Computed values

r²SCAN ΔSCF on r²SCAN+rVV10 geometries predicts that a C atom (bonded to 3 H and C; one of 2 alike) of intact adsorbed ZnEt2 on clean monoclinic ZrO<sub>2</sub>(-111) surface (0.75 nm⁻² coverage) (remark: its lab check passed, but had no case like this) has a C 1s core-level binding energy (CLBE, from the surface's pre-adsorption vacuum level, aligned to one measured peak) of 289.69 eV. r²SCAN+rVV10 gives the ligand transfer O* + COCl2 → O-COCl* + Cl*, which hands Cl to a top Hf atom (originally bonded to 6 O) on clean monoclinic HfO<sub>2</sub>(-111) surface (surface unit cell of 1.31 nm²) (remark: the saddle may be that of another motion) a ZPVE correction to the activation barrier from the adsorbed state of -0.01 eV and a zero-point correction to the apparent activation barrier, measured from the separated reactants of 0.02 eV. r²SCAN on r²SCAN+rVV10 geometries gives a surface Mo atom (bonded to O and 10 Mo, and to Cl of the adsorbate; 1.1 Å below the adsorbate-free surface's top heavy atom; one of 4 alike) beside reacted WCl5 (split into Cl4W (on Mo and O) and Cl (on Mo)) on Mo(110) with one threefold-site O atom per two top-layer Mo atoms (2×1 periodicity) (0.89 nm⁻² coverage) (remark: other products may be lower) a Mo Bader charge (ground state) of 0.51 e, a Bader charge on core-ionised Mo, counting the hole's positive charge of 0.07 e and a range of initial-state Mo 3d5/2 core-level shifts among like atoms (max − min) of 0.17 eV. r2SCAN gives dissolved Na in TaN (P-62m) (rich limits set by the pure elements or spontaneous vacancies, ignoring other compounds) (remark: this method missed its lab check; may not be converged with the cell's size; this route is in doubt) a Q (V_Ta mechanism, equilibrium, Ta-rich, from the most stable site) of 7.33 eV and an equilibrium activation energy for diffusion by the Ta vacancy mechanism, relative to its most stable site (N-rich limit) of 4.63 eV. r2SCAN predicts that a complex of N incorporated on the O sublattice and F incorporated on the O sublattice in hexagonal lanthanum oxide (0 charge state, at the O site coordinated by 6 La (2.73 Å) and the one coordinated by 4 La (2.37–2.45 Å)) (remark: such values missed their lab check) has an O 1s ΔBE (initial state, defective minus perfect crystal, 2-atom average at 3.6 Å from the defect center) of 0.01 eV, an O 1s ΔBE (initial state, defective minus perfect crystal, 2-atom average at 3.7 Å from the defect center) of 0.06 eV, an oxygen 1s initial-state core-level shift (CLS) in binding energy with respect to the pristine crystal, for the one atom with the lower value among 2 inequivalent types 4.6 Å from the center of the defect of -0.03 eV, an O 1s BE shift vs. defect-free bulk in the initial-state approximation (single atom 4.6 Å from the defect centre, higher-valued of 2 environments at this distance) of 0.03 eV, a defect-induced change in the 1s binding energy of one oxygen atom 4.8 Å from the center of the defect (initial-state model, relative to the perfect crystal) of 0.09 eV and a defect-induced change in the 1s binding energy of one oxygen atom 6.1 Å from the center of the defect (initial-state model, relative to the perfect crystal) of 0.08 eV. RPBE//r²SCAN+rVV10 gives the etch step *Ti + *OH + HF(g) + NH3(g) → *Ti-F + H2O(g) + NH3(g) (HF turning OH into H2O, with NH3 as the proton's relay, with its F going to Ti) on hydroxylated tetragonal SrTiO<sub>3</sub>(001) with SrO termination (OH bridging two Sr: 3.3 nm⁻², lattice OH: 3.3 nm⁻²) (surface unit cell of 1.21 nm²) (remark: not checked against measurements; a higher saddle may lie on the way; the saddle covers only a later part of the step; the saddle covers only part of the step; the surface is metastable, as it has a lower form) a barrier for the reverse step, starting from the adsorbed products of 0.11 eV. HSE06 ΔSCF gives a C atom (bonded to 3 Si at 1.79 to 1.80 Å; 2.4 Å from the defect's centre; 1.0 Å into the 4H-SiC from the interface at the Si face (0001) of 4H-SiC) at a Si vacancy with added 2 H (charge -1; spin moment 1 μB; 3.4 Å into the 4H-SiC from the interface at the Si face (0001) of 4H-SiC) in a stack of SiO<sub>2</sub> on polar 4H-SiC surfaces (remark: atoms' shifts narrowly missed their lab check; one small model of the interface; the mean of any spin-split line) a XPS binding-energy shift of C 1s from the same atom's defect-free value of -2.21 eV. r²SCAN+rVV10 gives (001)-oriented polar orthorhombic Hf<sub>0.5</sub>Zr<sub>0.5</sub>O<sub>2</sub> (space group Pca2_1) between short-circuited titanium-terminated TiN(111) electrodes (8 cation planes thick, ordered alloy, rock-salt TiN strained to fit the film, abrupt single-domain model, polarization counted from cubic fluorite, with 1/2 O removed and 1/2 N added for each outermost cation at its top interface, polarized toward the top interface) (remark: not checked against measurements; the film became distorted at an interface; the reference film became distorted at an interface; includes any change in the interface's reconstruction) an energy change from the stoichiometric interface (relative to O2 and N2 at 0 K, uncorrected) of 1.78 eV per O replaced. rev-vdW-DF2 predicts that the reaction N2H4* → NH2NH* + H* on Ru(10-15) precovered with 1.2 chd per nm² (1.69 nm² cell, chd: 1,3-cyclohexadiene) has a stretched N-H bond length in the TS geometry (bond breaking) of 1.52 Å, a modulus of the imaginary harmonic frequency of the transition structure on a rigid slab of 1218 1/cm, a total net Bader charge of the adsorbed species in the TS geometry of -0.21 e and a ZPE(TS) − ZPE(reactant state) of -0.25 eV. HSE06 at r²SCAN's lattice predicts that a complex of Ti incorporated on the In sublattice and N incorporated on the O sublattice in bixbyite indium oxide (Ia-3) (q = +3, point group C1) has a d(N–O) at the defect of 1.334 Å. r²SCAN on HSE06 geometries gives a substitutional Nb dopant in diamond (carbon) (charge -1, spin 1, about Td symmetry, nucleus: C with 4 C at 1.54 Å, 4.36 Å from the atom with the most spin, mean of 12 alike) a N↑ − N↓ in the atom's Voronoi cell of 0.003 electrons. r²SCAN molecular dynamics gives the recoil ejection of Zn from the surface of bare (10-10) surface of wurtzite ZnO (Zn sitting 0.84 Å below the top atom, 4-fold coordinated to substrate O, one run after a 14.72 eV kick straight out along the normal, lateral cell area 1.34 nm², 0 K) a height of the Zn atom above its initial position at 8.18 fs of 0.53 Å, a height of the Zn atom above its initial position at 16.66 fs of 1.07 Å, a height of the Zn atom above its initial position at 23.97 fs of 1.52 Å, a height of the Zn atom above its initial position at 33.31 fs of 2.06 Å, a height of the Zn atom above its initial position at 41.88 fs of 2.50 Å and a height of the Zn atom above its initial position at 53.62 fs of 3.03 Å. binary-encounter-Bethe (BEB) theory on G0W0 levels//ωB97X-D3(BJ) predicts that gaseous Sn(NMe2)3 (name: tris(dimethylamido)tin) (remark: not checked against measurements) has an electron energy at the ionization cross section maximum of 70 eV. r²SCAN+rVV10 predicts that one triplet O2 molecule in amorphous SiOₓ with x = 1.5 (modelled as Si44O66) (at one cell's lowest site, centred 3.03 Å from the nearest atom of the undisturbed glass, closest contact O to O 3.10 Å, at rest) (remark: the glass is a bond-switching model; the search can miss sites where the gas takes an electron or reacts) has a Bader charge q<sub>mol</sub> of the molecule of -0.01 e, a spin moment on the molecule normalized to the free-molecule value of 0.99, an intramolecular bond length of 1.224 Å, a displacement of the most displaced atom of the amorphous host of 0.03 Å and a ΔE<sub>strain</sub> of the amorphous host of 0.00 eV. r²SCAN+rVV10 gives the etch step (*O)SiF2(CH3) + HF(g) + NH3(g) → *OH + NH3(g) + SiF3(CH3)(g) (HF breaking the last Si-O back bond, with NH3 as the proton's relay) on α-cristobalite SiO<sub>2</sub>(101) slab terminated by 4.9 single Si–OH groups per nm² of surface (1.63 nm² supercell) (remark: the saddle covers only a later part of the step) a Si-F distance at the transition state (a bond that the reaction forms) of 1.59 Å, a N-H distance at the transition state (a bond that the reaction forms) of 1.02 Å, a O-H distance at the transition state (a bond that the reaction forms) of 1.36 Å, a fluorine–hydrogen separation in the transition state for the bond that breaks of 2.33 Å, a nitrogen–hydrogen separation in the transition state for the bond that breaks of 1.17 Å and a silicon–oxygen separation in the transition state for the bond that breaks of 2.37 Å. r2SCAN gives a Ga atom (bonded to 4 O at 1.83 to 1.91 Å) in amorphous In-Ga-Zn oxide (In:Ga:Zn = 1:4:1) (defect-free, quenched sample 5) (remark: such values missed their lab check; a learned potential made the glass; the sign means little, as η is near 1) a quadrupole interaction constant C_Q of the ⁷¹Ga nucleus of -15.4 MHz and a quadrupolar asymmetry parameter η<sub>Q</sub> of 0.93.